Formula & Space group & Case & Method & Remark & Result \\
\hline
GeH(GeH$_3$)$_2$-GeH$_3$ germanium cluster model with its Ge-Ge bond oxidized by H$_2$O$_2$ and F⁻ in aqueous solution & - & microsolvated by 3 additional waters, 1 M etchant with its components preassociated, oxidation in a single step & r2SCAN-D4/SMD//B3LYP-D4 & this method missed its lab check; ωB97M-V's barriers for Ge and SiGe are far above those from measured etch rates & Gibbs energy of activation at 25 °C taken as the largest increase from the reactants or any preceding minimum 122.8 kJ mol⁻¹; log10 of the Eyring rate constant per bond (s⁻¹) at 25 °C and 1 M preassociated etchant -8.7 \\
bare W(110) & - & ordered monolayer of the carboxylic acid C13H23F3O2 (R-COOH → RCOO* + ½ H2, R = 12,12,12-trifluorododecyl), 4.04 molecules per nm², 2 per cell & BEEF-vdW on rev-vdW-DF2 geometries & not checked against measurements & work function of the bare surface 5.07 eV \\
Al2SbAs & P-4m2 & interstitial Mo, an ordered alloy & r2SCAN+rVV10 with HSE06 band edges & a lower state may be missing; a further charge may be stable; a charge may not be stable & maximum stable charge state, q$_{max}$ 2 e \\
monoclinic HfO$_2$ & - & (Nb$_\text{Hf}$ + C$_\text{O}$) complex, charge +2, spin 1/2, on the O site with 3 Hf at a mean 2.08 Å, about C1 symmetry, nucleus: O with 3 Hf at 2.05 to 2.11 Å, 2.8 Å from the atom with the most spin & HSE06 hybrid DFT & - & p-orbital spin population in the atom's PAW sphere 0.013 electrons \\
amorphous Ta3N5 & - & reaction Ta-N + H2 → Ta-H + H-N of one molecule with one Ta-N bond, at one 2.15 Å bond picked as typical, with the attacked Ta bonded to 6 N, and the leaving N to 4 Ta at angles of 77°, 103° and 163° to the bond & r2SCAN on r2SCAN+rVV10 geometries & barely checked against measurements; a learned potential made the glass; probably about 0.2 eV too low, to judge by coupled cluster on molecules; the search is unsure in glasses with a metal; the attacked bond doesn't fully break & energy of the activated complex relative to the free gas and the bare glass 1.89 eV \\
diamond-cubic Ge & Fd$\bar{3}$m, #227 & (H$_\text{i}$ + Ga$_\text{Ge}$) complex, lowest formation energy configuration for each q & HSE06 hybrid DFT & it may have changed its form & E$_f$(ε) − E$_f$(0) for charge state q = 0, biaxial strain ε = -2% in the (001) plane, most favorable orientation 126 meV \\
wurtzite GaN & P63mc & Mn on Ga's site next to P on N's site, charge +2, spin 1, about C3v symmetry, nucleus: Ga with 3 N at 1.92 Å and 1 P at 2.27 Å, 3.7 Å from the atom with the most spin, mean of 3 alike & r2SCAN on HSE06 geometries & the isotropic part lacks core polarization; in a test radical the isotropic part was over 25% off the all-electron value & gallium-69 contact hyperfine constant 12.0 MHz; ⁶⁹Ga anisotropic hyperfine parameter b (A∥ = a + 2b) 2.64 MHz \\
zincite (ZnO) & - & (V$_\text{O}$ + Ag$_\text{Zn}$) complex, charge 0, spin 1/2, about Cs symmetry, nucleus: Zn with 3 O at 1.93 to 1.94 Å, 2.79 Å from the atom with the most spin & HSE06 hybrid DFT & this charge is never the stable one & C$_Q$(⁶⁷Zn) 39.3 MHz; asymmetry of the EFG tensor 0.06; spin-up minus spin-down electron count in the atom's Voronoi cell 0.126 electrons; N$_s$↑ − N$_s$↓ in the atom's PAW sphere 0.012 electrons; p-orbital spin population in the atom's PAW sphere 0.025 electrons; d-projected spin magnetization within the atom's PAW sphere 0.010 electrons \\
O vacancy with 2 N in place of 2 O beside it near the interface of amorphous Al$_2$O$_3$ on amorphous InGaZnO$_4$ & - & 5.1 Å from interface 1 on the amorphous Al$_2$O$_3$ side & HISS & one site in one model; the defect moves or rebonds away from this site; includes a wider rearrangement of the stack; an unsure charge correction; the same calculation in HSE06 missed its lab check & (+5/+3) charge transition level above the VBM of amorphous InGaZnO$_4$ 2.08 eV \\
gas-phase reaction e + MoCl$_6$ → MoCl$_5$ + Cl⁺ + 2e & - & - & CCSD(T)//ωB97X-D3(BJ) & not checked against measurements; some of this molecule's thresholds have a large triples correction & reaction threshold energy from thermochemistry at 0 K 14.17 eV \\
trigonal Ta$_2$N (tantalum nitride) & P$\bar{3}$1m, #162 & Ga$_\text{i}$ & optB86b-vdW on r2SCAN geometries & not checked against measurements; it pushes an atom of N off its site & heat of solution of Ga from bulk gallium 5.36 eV \\
EtOH adsorbed on bare 4H-SiC(11-20) & - & coverage 0.93 per nm², intact & r2SCAN+rVV10 & at best metastable, as a reacted form is lower in r2SCAN+rVV10 & net atoms-in-molecules (Bader) charge on the adsorbate -0.09 e; adsorption-induced vacuum level shift -0.90 eV \\